Calculated properties

Crystal, Symmetry, Case, Theory, Remark, Result
Rh, Fm-3m, "rhenium atoms randomly occupying rhodium lattice sites, N_defects/N_sites = 2.9/100", r2SCAN on PBEsol geometries, -, approx. Rh share of PDOS(E_F) 98 %; approx. Re share of PDOS(E_F) 2 %
a-Ti54W36N10, -, rapidly cooled from the liquid state, r2SCAN on PBEsol geometries, a learned potential made the glass, estimated proportion of the projected density of states (PDOS) at E_F due to Ti 64 %; estimated proportion of the projected density of states (PDOS) at E_F due to W 35 %; estimated proportion of the projected density of states (PDOS) at E_F due to N 1 %
a-Ru72Ta18C10, -, rapidly cooled from the liquid state, r2SCAN on PBEsol geometries, a learned potential made the glass, estimated proportion of the projected density of states (PDOS) at E_F due to Ru 88 %; estimated proportion of the projected density of states (PDOS) at E_F due to Ta 11 %; estimated proportion of the projected density of states (PDOS) at E_F due to C 1 %
amorphous Ir48Ta12N40, -, melt-quenched, r2SCAN on PBEsol geometries, "some light atoms bonded to each other; its elements have begun to separate, so it may depend on the cell's size; not fully relaxed; a learned potential made the glass", estimated proportion of the projected density of states (PDOS) at E_F due to Ir 83 %; estimated proportion of the projected density of states (PDOS) at E_F due to Ta 8 %; estimated proportion of the projected density of states (PDOS) at E_F due to N 9 %
a-Ir60Ta15N25, -, rapidly cooled from the liquid state, r2SCAN on PBEsol geometries, "its elements have begun to separate, so it may depend on the cell's size; a learned potential made the glass", estimated proportion of the projected density of states (PDOS) at E_F due to Ir 87 %; estimated proportion of the projected density of states (PDOS) at E_F due to Ta 8 %; estimated proportion of the projected density of states (PDOS) at E_F due to N 5 %
ZrSi2, Cmcm, "antisite disorder, long-range order parameter 0.49, where 1 is ordered and 0 random", r2SCAN on PBEsol geometries, "the lattice partly rebuilt itself on relaxing; a cell changed shape, which a film might not allow; not fully relaxed", approx. Zr share of PDOS(E_F) 70 %; approx. Si share of PDOS(E_F) 30 %